Simulation summary

Q: What does r2SCAN with semicore states give for an O atom (bonded to 2 In and 2 Zn at 1.97 to 2.16 Å) in amorphous phase of InGaZnO$_4$ (3 K/ps quench) (melt-quench model no. 4, without defects) (remark: such values missed their lab check; a learned potential made the glass)?
A: The quadrupole coupling C_Q of ¹⁷O is -1.46 MHz.